Simulation summary

Task: estimate the DFT-r2SCAN result for an O atom (bonded to 4 Zn; 2.93 Å from the defect) at an O vacancy holding one H (charge +1; as H on metal; the missing O was bonded to 4 Zn; nearest metals Zn at 1.6 Å, Zn at 2.0 Å, Zn at 2.1 Å, Zn at 2.9 Å and Zn at 3.5 Å) in amorphous gallium zinc oxide with an atomic Ga:Zn ratio of 1:5 (remark: not checked against measurements; a learned potential made the glass; without the cell's charged background, about 0.2 eV higher per unit of positive charge; with the core hole its sign may differ).
Answer: initial-state ΔBE(O 1s) vs. the O mean in the defect-free film -0.02 eV and initial-state ΔBE(O 1s) vs. the same atom without the defect 0.15 eV

Q: What does optB88-vdW//rev-vdW-DF2 give for PF$_{3}$ on Ru/Si-terminated RuSi(110) (CsCl type) with 14.4 Si/nm² precoverage (0.97 nm² cell) (remark: the same calculation in rev-vdW-DF2 missed its lab check on clean surfaces; an adsorbed state may be short-lived)?
A: The E$_{ads}$ (negative if bound) is -0.30 eV.

Task: estimate the DFT-PBEsol result for perovskite CaTiO$_{3}$ with 2 Ca replaced by Ba and 2 Ti by Zr in a supercell of 8 formula units (one quasi-random cell, stress-free) (remark: not checked against measurements; the perovskite cell's tilts and polarity may come from its cation order).
Answer: formation energy relative to 0.75 perovskite CaTiO$_{3}$ + 0.25 perovskite BaZrO$_{3}$ 178.2 meV per formula unit

Q: What does HISS give for a regular Hf-O bond in the near-interface region of HfO$_{2}$ on the (001) surface of Ge (1.8 Å into the amorphous HfO2 from interface 1, the upper (001) face of Ge against HfO2, total charge 0, reaction: among the atoms of Hf-O + HF, a step that breaks O-Hf, O-Hf, O-Hf, O-Hf, Hf-O and O-H and forms O-Hf and O-H) (remark: one path at one site in one model; a more direct path may be much lower; not checked against measurements)?
A: The forward activation energy is 1.84 eV and the barrier height for the reverse reaction is 2.54 eV.

Q: What does CCSD(T)//ωB97X-D3(BJ) give for the gas-phase ligand exchange via proton transfer RuCl4 + (CH3)2NNH2 → Ru(CH3N(CH3)NH)Cl3 + HCl (remark: the same calculation in ωB97M-V missed its lab check on transition metals' reaction enthalpies; a ground state's spin is unsure)?
A: The ΔH$_{rxn}$ at 298 K is -85.5 kJ mol⁻¹.

Q: What does HSE06+D3(BJ)//r2SCAN+rVV10 give for a lone Pb adatom on an octahedrally coordinated (1T) SnS$_{2}$ monolayer (remark: the same calculation in r2SCAN+rVV10 missed its lab check on metal adatoms)?
A: The E$_{ad}$, free-atom reference (negative for exothermic adsorption) is -2.528 eV.

Q: What does r2SCAN-D4/SMD//B3LYP-D4 give for the aqueous cleavage of the Si-Sb bond of SiF3-SbH2 (a cluster model of antimony-doped silicon) by water (3 further explicit waters, in pure water, associative path) (remark: this method missed its lab check; the change with temperature is unreliable)?
A: The log10 of the reaction rate per bond in 1/s from the Eyring equation for pure water at 80 °C is 3.5 and the log10 of the reaction rate per bond in 1/s from the Eyring equation for pure water at 160 °C is 3.9.

Task: estimate the BEEF-vdW on rev-vdW-DF2 geometries result for an ordered monolayer of the carboxylic acid C3H6O2 (R-COOH → RCOO* + H*, R = ethyl, H* on a surface anion) on uncoated wurtzite-phase ZnO (10$\bar{1}$0) (3.98 molecules per nm², 2 per cell) (remark: this kind of calculation missed its lab check; such changes were mostly too negative).
Answer: work function change upon coating (vacuum level shift, no band bending) -0.52 eV

Task: estimate the CCSD(T)//ωB97X-D3(BJ) result for the insertion reaction SiHCl$_{3}$ + SiHCl → SiHCl$_{2}$SiHCl$_{2}$ in the gas phase.
Answer: ΔH$_{rxn}$ at 298 K -178.2 kJ mol⁻¹

Q: What does ωB97M-V/SMD//B3LYP-D4 give for the aqueous cleavage of the Ga-O bond of GaCl2(H2O)-OGa(OH)2(H2O) (a cluster model of Ga2O3) by H2O2 (keeping its O-O bond) (3 further explicit waters, etchant at 1 mol/L, a path on which the metal first binds the new group) (remark: this method missed its lab check; the metal has fewer neighbors than in many solids, so may react far more easily than its film; the metal may hold too few waters; ωB97M-V's barriers on metals are below measured ones; forms with a further bridge, which can be much lower, were left out)?
A: The in vacuo electronic energy contribution to the free energy of activation at 25 °C is 68.4 kJ mol⁻¹, the continuum solvation contribution to the Gibbs energy of activation at 25 °C is -49.3 kJ mol⁻¹, the zero-point energy contribution to the Gibbs free energy of activation at 25 °C is 6.2 kJ mol⁻¹, the thermal enthalpy contribution to the Gibbs free energy of activation at 25 °C is -3.2 kJ mol⁻¹ and the −TΔ‡S (25 °C) is 8.8 kJ mol⁻¹.

Q: What does optB88-vdW//rev-vdW-DF2 give for the reaction Ru(acac)(CO)* → Ru(CO)* + acac* on Al/Ru-terminated RuAl(110) (acac: acetylacetonate) (remark: the same calculation in rev-vdW-DF2 missed its lab check; the saddle has no imaginary mode on a rigid slab)?
A: The activation energy from the adsorbed reactant is 0.74 eV.

Task: estimate the r2SCAN+rVV10 result for a surface Si atom (bonded to 4 Ni and Si, and to Al of the adsorbate; 0.2 Å above the adsorbate-free surface's top heavy atom) beside intact adsorbed AlMeCl2 on bare NiSi (010) substrate (Pnma axes, b < a, c) (coverage 0.89 per nm²) (remark: the thin slab distorts; the surface is metastable, as it has a lower form; at best metastable, as a reacted form is lower).
Answer: minimum Si–Ni bond length 2.29 Å, largest bond length d(Si–Ni) 2.47 Å, silicon–silicon bond length 2.50 Å and silicon–aluminum bond distance to the adsorbate 2.49 Å

Q: What does optB88-vdW//rev-vdW-DF2 give for the reaction AlCl3* → AlCl2* + Cl* on Al/Ni-terminated NiAl(110) precovered with 3.2 PF3 per nm² (0.94 nm² cell) (remark: the same calculation in rev-vdW-DF2 missed its lab check on clean surfaces' barriers)?
A: The activation energy from the adsorbed reactant is 0.31 eV, the transition-state energy relative to the gas-phase reactant is -1.10 eV and the TS energy shift, covered minus clean surface, gas-referenced is 0.23 eV.

Q: What does r2SCAN ΔSCF on r2SCAN+rVV10 geometries give for an In atom (bonded to 3 I, and to 3 O of the surface) of intact adsorbed InI3 on hydroxylated α-Al$_{2}$O$_{3}$ (0001) facet with bridge-bonded OH at a surface concentration of 15.3/nm² (coverage 0.73 per nm²) (remark: its lab check passed, but had no case like this; its calibration, in a metal, may not carry over)?
A: The In 3d5/2 BE (vs. E$_{vac}$ of the adsorbate-free surface, one-point calibration to experiment) is 449.19 eV.

Task: estimate the LC-ωPBE-D3(BJ)/SMD//B3LYP-D4 result for the aqueous cleavage of the Sc-O bond of Sc(OH)2(H2O)-OSc(OH)2(H2O) (a cluster model of Sc2O3) by F⁻ (3 further explicit waters, etchant at 1 mol/L, a path on which the metal first binds the new group) (remark: this method missed its lab check; the change with temperature is unreliable; the metal has fewer neighbors than in many solids, so may react far more easily than its film; the metal may hold too few waters; ωB97M-V's barriers on metals are below measured ones; forms with a further bridge, which can be much lower, were left out).
Answer: log10 of the pseudo-first-order Eyring rate constant per bond in s⁻¹ at 80 °C and 1 mol/L etchant 8.5

Task: estimate the r2SCAN+rVV10 on r2SCAN geometries result for the recoil ejection of HfF from the surface of monoclinic HfO$_{2}$($\bar{1}$11), initially bare, with O replaced by 2 F at 1.5 per nm² (kick along the outward normal to the group HfF as a whole with ligands that it shared with its neighbours, which has 6 Hf-O and 1 F-Hf bonds to the surface and whose Hf lies 1.93 Å below the highest atom, 1.31 nm² cell at 0 K) (remark: not checked against measurements).
Answer: unrelaxed removal energy of neutral HfF (all atoms fixed) 21.89 eV